Within HSE06, V_O close to the interface of SiO2 with unstrained Si0.25Ge0.75(001) (site in the amorphous SiO2 film, 1.5 Å off interface 1, CN = 2 (Si)) (remark: one site in one model; one charge is only metastable; not converged with the cell's size; this method missed its lab check) is found to have a vertical transition level relative to the valence band maximum of Si0.25Ge0.75, q = +2 → +1 of -0.01 eV, an E_relax after vertical transition (+2 → +1) of 0.44 eV and a mass-weighted structural difference between the equilibrium geometries in charge states +2 and +1 of 3.5 amu^½ Å.